{"compound": "Bi3Ba2", "space_group": "Immm", "method": "r²SCAN+rVV10", "highest phonon frequency [cm-1]": 110, "mean phonon frequency [cm-1]": 65, "Debye temperature of the mean phonon frequency [K]": 126, "widest phonon gap [cm-1]": 0, "zero point energy [meV/atom]": 12.2, "isochoric specific heat at 298 K [J/(g K)]": 0.137}
{"compound": "RuSbP", "space_group": "Pmn21", "method": "r²SCAN + SOC", "remark": "The undoped crystal's own electrons and holes change the coefficient by 10 μV/K or more up to 10¹⁸ per cm³ at 300 K, up to 10²⁰ at 600 K and up to 10²⁰ at 900 K, and the second set's often at heavier doping and lower temperature too. Those values hang on the gap, and on giving electrons and holes the same relaxation time. r2SCAN usually makes a gap too narrow. HSE06 gives these bands a gap of 0.61 eV", "undoped carriers of each sign (300 K) [per cm³]": 4.1e+17, "undoped carriers of each sign (600 K) [per cm³]": 1.2e+19, "undoped carriers of each sign (900 K) [per cm³]": 5.2e+19}
{"compound": "Mg2Rh5BeB2", "space_group": "P4/mbm", "system": "electrons", "method": "r²SCAN + SOC", "remark": "The undoped crystal's own electrons and holes change the coefficient by 10 μV/K or more up to 10²¹ per cm³ at 300 K, up to 10²¹ at 600 K and up to 10²¹ at 900 K, and the second set's often at heavier doping and lower temperature too. Those values, of which some even have their sign reversed, hang on the overlap, and on giving electrons and holes the same relaxation time. r2SCAN can close a real gap", "Seebeck coefficient at 900 K (doping 1e+18 per cm³) [μV/K]": 7, "Seebeck coefficient at 900 K (doping 1e+19 per cm³) [μV/K]": 7, "Seebeck coefficient at 900 K (doping 1e+20 per cm³) [μV/K]": 7, "Seebeck coefficient at 900 K (doping 1e+21 per cm³) [μV/K]": 8}
{"compound": "Fe4Al3Si", "space_group": "P4/mmm", "method": "r²SCAN", "rms displacement along one axis at 0 K (Fe) [Å]": 0.040, "rms displacement along one axis at 0 K (Al) [Å]": 0.047, "rms displacement along one axis at 0 K (Si) [Å]": 0.044}
{"compound": "Mn3(BO3)2", "space_group": "Pnnm", "method": "r²SCAN+U", "isochoric specific heat at 298 K [J/(g K)]": 0.659}
{"compound": "IrIn2BiO8", "space_group": "Cmmm", "system": "600 K", "method": "r²SCAN", "frequency below which heat is carried in 100 nm grains (50%) [cm-1]": 83, "frequency below which heat is carried in 100 nm grains (90%) [cm-1]": 211}
{"compound": "MnRbSb", "space_group": "P4/nmm", "method": "r²SCAN+rVV10 and PBEsol+U", "strongest infrared line [cm-1]": 169, "strongest infrared line's intensity [km/mol]": 224, "total infrared intensity [km/mol]": 288, "highest polar longitudinal frequency [cm-1]": 196}
{"compound": "Rh3ScC", "space_group": "Pm-3m", "system": "C 1s core level, reference: graphite, in space group 194", "method": "r²SCAN", "binding energy from the Fermi level [eV]": 284.59, "binding energy shift [eV]": 0.19, "initial state part of the shift [eV]": 1.46, "screening part of the shift [eV]": -1.28}